Simulation summary

near-interfacial N_i defect in an a-HfO2/a-InGaZn4O7 stack, 0.6 Å into the amorphous HfO2 from interface 2, bonded to 3 O at charge +5, bonded to 1 Hf + 1 In + 1 O + 1 Zn at charge -1 by HISS (remark: one site in one model; includes a wider rearrangement of the stack; not converged with the cell's size; its depth differs with its charge; the same calculation in HSE06 missed its lab check) => defect level (+5/+4) above E_V of a-InGaZn4O7 1.44 eV, defect level (+4/+3) above E_V of a-InGaZn4O7 1.93 eV, defect level (+3/+2) above E_V of a-InGaZn4O7 2.58 eV
C_O + H near the interface of amorphous Al2O3 on amorphous InGaZn4O7, 6.6 Å deep in a-InGaZn4O7, measured from interface 1 by HSE06 (remark: one site in one model; a metastable level; the glass itself may hold the carrier; the passivant doesn't stay bonded at the defect; includes a wider rearrangement of the stack; this method missed its lab check) => defect level (+2/+1) above E_V of a-InGaZn4O7 2.21 eV, defect level (0/-1) above E_V of a-InGaZn4O7 1.60 eV